Computed values

r²SCAN predicts that the (010) surface of GeSiO$_{4}$ [Cmmm, orthorhombic] (12.3 Å film) has a CBM depth below vacuum of 5.0 eV. GGA-PBEsol gives the (110) surface of HfTa$_{2}$C$_{3}$ [I4/mmm, tetragonal] (6.7 Å film) a vacuum work function of 3.3 eV. DFT-LDA gives a two-dimensional crystal of iron phosphorus trisulfide [C2/m, monoclinic] (1 layer) a net spin moment of 0.8 μB per atom. vdW-DF-C09 gives the (100) surface of Ga2Al2P3Cl3 [C2] (20.5 Å film) an IP of 5.5 eV. LAK gives Ge replacing As (site 2 of 5) in In$_{7}$P$_{2}$As$_{5}$ [R3m, rhombohedral] (20% Ge) a computed electronic gap between occupied and empty levels of 0.000 eV. GGA-PBEsol gives TiNbAl$_{6}$ [Cmmm, orthorhombic] a lattice constant a of 5.396 angstrom, a unit-cell parameter b of 8.570 angstrom and a lattice constant c of 5.395 angstrom. PBE0@PBE predicts that the (010) surface of YIn2N3 [Immm] (7.2 Å film) has an IP of 5.0 eV. GGA-PBE predicts that Ga2Al3As3Sb2 [P1] has a lattice constant a of 4.206 angstrom, a unit-cell parameter b of 5.913 angstrom and a lattice constant c of 11.13 angstrom.